Task: estimate the PW6B95-D3(BJ)//ωB97X-D3(BJ) result for gaseous Mo(NH2O)(OH)I2 (remark: the singlet is spin-contaminated, so the true gap may be twice this).
Answer: spin-state splitting (singlet minus triplet) 31.1 kJ/mol

Q: What does HSE06 (partly with r²SCAN force constants) + T-matrix and Boltzmann transport give for an iron-on-gallium substitution in ZnInGaO<sub>4</sub> in No. 160 (ordered approximant, +1 charged defect, 4 unpaired e⁻, excl. free-carrier scattering, directional avg.) (remark: the same calculation in r2SCAN missed its lab check on dopants that give free carriers; the defect's scattering is probably a little low; leaves out scattering by the defect's spin or reorientation; the change in the bonds probably reaches beyond the atoms calculated; the real, disordered material conducts heat much less well)?
A: The lattice contribution to the thermal conductivity at 300 K with 1 × 10¹⁷ defects per cm³ is 25.4 W/mK, the κ<sub>lat</sub>(300 K) at a defect concentration of 1×10¹⁸ cm⁻³ is 25.4 W/mK, the phononic thermal conductivity at 300 K with 1 × 10¹⁹ defects per cubic centimetre is 25.3 W/mK, the lattice thermal conductivity at 300 K for a defect concentration of 1 × 10²⁰ cm⁻³ is 24.4 W/mK and the 300 K lattice thermal conductivity at a defect density of 1E21 cm-3 is 19.8 W/mK.

Task: estimate the PBEsol result for an interstitial tin atom in 3C-SiC in No. 216 (in the most stable geometry along its diffusion pathway) (remark: a rival form or path lies close; not checked against measurements).
Answer: relaxation volume in charge state +4 with the Fermi level at the valence band maximum 20.0 Å^3 and relaxation volume at charge +4, Fermi level at the bottom of the conduction band 17.5 Å^3

Q: What does a collision-limit estimate on CCSD(T)//PBE0-D3(BJ) give for the gas-phase reaction GaH2F → GaH2 + F (remark: not checked against measurements)?
A: The log10 of an upper bound on the high-pressure rate constant in s⁻¹ at 200 °C is -44.5, the log10 of an upper bound on the high-pressure rate constant in s⁻¹ at 300 °C is -33.8 and the log10 of an upper bound on the high-pressure rate constant in s⁻¹ at 400 °C is -26.3.

Q: What does optB88-vdW//rev-vdW-DF2 give for dissociation of adsorbed SiFI into SiF* and I* on Si-terminated NiSi<sub>2</sub>(111) (remark: not checked against measurements)?
A: The reaction energy E<sub>rxn</sub>, non-interacting separate adsorbates is -0.12 eV.

Q: What does PBEsol ΔSCF on r²SCAN+rVV10 geometries give for a surface O atom (bonded to 2 Zr; level with the surface's top heavy atom; one of 3 alike) of bare (-111) surface of monoclinic ZrO<sub>2</sub> (remark: its lab check passed, but had no case like this)?
A: The O 1s ionization potential (IP, relative to vacuum, aligned to one experimental line) is 534.43 eV and the ΔE<sub>B</sub>(O 1s) relative to the substrate line is -0.90 eV.

Q: What does PBEsol on rescaled r²SCAN geometries give for a freestanding (110) thin film (t = 0.51 nm) of Cu in No. 225 (4 monolayers) (remark: this method missed its lab check on elements' work functions)?
A: The workfunction ϕ is 4.54 eV.

Task: estimate the r²SCAN+rVV10//rev-vdW-DF2 result for the reaction Rh(cyclo[CCHCHCHCH])(CH2CHCHCH2)* → Rh(CH2CHCHCH2)* + cyclo[CCHCHCHCH]* on Rh(211) (remark: the same calculation in rev-vdW-DF2 missed its lab check; no saddle, and the path may rise further; the slab's lower magnetic state isn't used).
Answer: peak energy of the proposed reaction pathway with respect to the adsorbed reactant 0.52 eV

Q: What does r²SCAN+rVV10 give for the reaction O-GaMe2* → O-Ga(CH2)* + CH4 (hydrogen transfer between ligands; following O-H* + GaMe3 → O-GaMe2* + CH4; the grafted Ga is bonded to one O and one OH of the surface) on hydroxylated β-Ga<sub>2</sub>O<sub>3</sub>(010) with 5.8 terminal and 5.8 bridging OH/nm² (periodic surface cell, 1.37 nm²) (remark: other bonds change too)?
A: The ZPVE correction to the activation barrier is -0.17 eV and the ZPE contribution to the reaction energy, taken to the separated products is -0.04 eV.

Task: estimate the r²SCAN+rVV10 result for the etch step *Al + *OH + HF(g) + NH3(g) → *Al-F + H2O(g) + NH3(g) (HF turning OH into H2O, with NH3 as the proton's relay) on AlN(0001), with OH on three in four of the top Al atoms and H2O on the rest (1.00 nm² cell) (remark: not checked against measurements; a barrierless path may exist; a higher saddle may lie on the way; other bonds change too; the polar slab has an unscreened field; the saddle covers only a later part of the step; the saddle covers only part of the step; the surface is metastable, as it has a lower form).
Answer: activation energy of the reverse reaction starting from the adsorbed products 0.70 eV

Q: What does r²SCAN+rVV10 give for the Wulff shape of monoclinic (P21/c) Hf0.5Zr0.5O2 (with water at a chemical potential of -1.0 eV from a free molecule's energy at 0 K, built from the faces (-101), (-111), (001), (010), (011), (100), (101), (110), (111)) (remark: not checked against measurements)?
A: The area share of the (-111) faces is 19 %, the area share of the (111) faces is 14 %, the area share of the (001) faces is 9 %, the area share of the (100) faces is 8 %, the area share of the (010) faces is 8 % and the area share of the (-101) faces is 6 %.

Q: What does r2SCAN give for an H atom (of a hydroxyl; nearest O at 0.974 and 2.10 Å; its O has In at 2.18 Å (which has 6 O), In at 2.35 Å (6 O), In at 2.36 Å (6 O)) at interstitial H (charge +1; as a hydroxyl; nearest metals In at 2.7 Å, In at 2.8 Å, In at 2.9 Å, In at 2.9 Å and In at 3.0 Å) in amorphous In-Ga-Zn oxide (In:Ga:Zn = 2:3:1) (remark: such values missed their lab check, which had only other elements; a learned potential made the glass)?
A: The ²H quadrupole coupling constant C_Q is 0.273 MHz and the quadrupolar asymmetry is 0.07.